Formula & Space group & Case & Functional & Total magnetic moment per atom [Bohr magnetons per atom] \\
\hline
Fe$_2$KAs$_2$ & I4/mmm & -0.5% strain applied along the [100] axis & r²SCAN & 0.47 \\
MnGeCl6 & R3 & - & r²SCAN & 0.62 \\